## GaRh6Zn5 (Cmmm)
r²SCAN results
Rh 4d projected DOS at the Fermi level (states/eV per Rh atom): 0.58
Zn 3d projected DOS at the Fermi level (states/eV per Zn atom): 0.020
Ga 4s projected DOS at the Fermi level (states/eV per Ga atom): 0.040
Ga 4p projected DOS at the Fermi level (states/eV per Ga atom): 0.19

## ErFe2Ge2 (I4/mmm)
r²SCAN results
Er 5d projected DOS at the Fermi level (states/eV per Er atom): 0.35
Fe 3d projected DOS at the Fermi level (states/eV per Fe atom): 0.40
Ge 4s projected DOS at the Fermi level (states/eV per Ge atom): 0.015
Ge 4p projected DOS at the Fermi level (states/eV per Ge atom): 0.15

## Mn8Ta3W (P1)
r²SCAN results
Ta 5d projected DOS at the Fermi level (states/eV per Ta atom): 0.87
W 5d projected DOS at the Fermi level (states/eV per W atom): 0.83
Mn 3d projected DOS at the Fermi level (states/eV per Mn atom): 0.75

## C5Co3Y4 (C2/m)
r²SCAN results
Y 4d projected DOS at the Fermi level (states/eV per Y atom): 0.45
Co 3d projected DOS at the Fermi level (states/eV per Co atom): 0.42
C 2p projected DOS at the Fermi level (states/eV per C atom): 0.11

## Ga2MgZn5 (Immm)
r²SCAN results
Zn 3d projected DOS at the Fermi level (states/eV per Zn atom): 0.010
Ga 4s projected DOS at the Fermi level (states/eV per Ga atom): 0.046
Ga 4p projected DOS at the Fermi level (states/eV per Ga atom): 0.44

## B2FeNb2Ru5 (P4/mbm)
r²SCAN results
Nb 4d projected DOS at the Fermi level (states/eV per Nb atom): 0.58
Fe 3d projected DOS at the Fermi level (states/eV per Fe atom): 0.33
Ru 4d projected DOS at the Fermi level (states/eV per Ru atom): 0.44
B 2p projected DOS at the Fermi level (states/eV per B atom): 0.088

## Ca2Pd3ZnSi4 (P-4m2)
r²SCAN results
Ca 3d projected DOS at the Fermi level (states/eV per Ca atom): 0.32
Pd 4d projected DOS at the Fermi level (states/eV per Pd atom): 0.21
Zn 3d projected DOS at the Fermi level (states/eV per Zn atom): 0.018
Si 3p projected DOS at the Fermi level (states/eV per Si atom): 0.45

## Au8ZnGa2 (P-1)
r²SCAN results
Au 5d projected DOS at the Fermi level (states/eV per Au atom): 0.064
Zn 3d projected DOS at the Fermi level (states/eV per Zn atom): 0.004
Ga 4s projected DOS at the Fermi level (states/eV per Ga atom): 0.090
Ga 4p projected DOS at the Fermi level (states/eV per Ga atom): 0.31

## Ru6ScTi5 (Immm)
r²SCAN results
Sc 3d projected DOS at the Fermi level (states/eV per Sc atom): 0.12
Ti 3d projected DOS at the Fermi level (states/eV per Ti atom): 0.23
Ru 4d projected DOS at the Fermi level (states/eV per Ru atom): 0.11

## La6RhSn2 (P-62m)
r²SCAN results
La 5d projected DOS at the Fermi level (states/eV per La atom): 1.01
La 4f projected DOS at the Fermi level (states/eV per La atom): 0.10
Rh 4d projected DOS at the Fermi level (states/eV per Rh atom): 0.32
Sn 5s projected DOS at the Fermi level (states/eV per Sn atom): 0.023
Sn 5p projected DOS at the Fermi level (states/eV per Sn atom): 0.28

## NRhTi2 (R-3m)
r²SCAN results
Ti 3d projected DOS at the Fermi level (states/eV per Ti atom): 0.93
Rh 4d projected DOS at the Fermi level (states/eV per Rh atom): 1.11
N 2p projected DOS at the Fermi level (states/eV per N atom): 0.075

## La4CoIn (C2/m)
r²SCAN results
La 5d projected DOS at the Fermi level (states/eV per La atom): 0.83
La 4f projected DOS at the Fermi level (states/eV per La atom): 0.095
Co 3d projected DOS at the Fermi level (states/eV per Co atom): 0.40
In 5s projected DOS at the Fermi level (states/eV per In atom): 0.025
In 5p projected DOS at the Fermi level (states/eV per In atom): 0.46

## LaMgCu4Al2 (R-3m)
r²SCAN results
La 5d projected DOS at the Fermi level (states/eV per La atom): 1.55
La 4f projected DOS at the Fermi level (states/eV per La atom): 0.11
Cu 3d projected DOS at the Fermi level (states/eV per Cu atom): 0.14
Al 3p projected DOS at the Fermi level (states/eV per Al atom): 0.98

## BaGa2Mg3 (C2/m)
r²SCAN results
Ba 5d projected DOS at the Fermi level (states/eV per Ba atom): 0.52
Ga 4s projected DOS at the Fermi level (states/eV per Ga atom): 0.024
Ga 4p projected DOS at the Fermi level (states/eV per Ga atom): 0.80

## Cs2O12OsPa3 (R-3m)
r²SCAN results
Pa 6d projected DOS at the Fermi level (states/eV per Pa atom): 0.028
Pa 5f projected DOS at the Fermi level (states/eV per Pa atom): 0.069
Os 5d projected DOS at the Fermi level (states/eV per Os atom): 1.05
O 2p projected DOS at the Fermi level (states/eV per O atom): 0.088

## Ge4Ti6Zr (R-3m)
r²SCAN results
Zr 4d projected DOS at the Fermi level (states/eV per Zr atom): 0.49
Ti 3d projected DOS at the Fermi level (states/eV per Ti atom): 1.02
Ge 4s projected DOS at the Fermi level (states/eV per Ge atom): 0.010
Ge 4p projected DOS at the Fermi level (states/eV per Ge atom): 0.17